Computed values

According to PET-OMat-S (machine-learned potential), Ni$_8$IrCoNb$_2$ [P$\bar{4}$m2, tetragonal] (+1.6% strain along [100], no Poisson relaxation) has a ΔE vs. the undeformed cell of 3.459 meV per atom and a uniaxial normal stress (compression negative) of 5.578 GPa.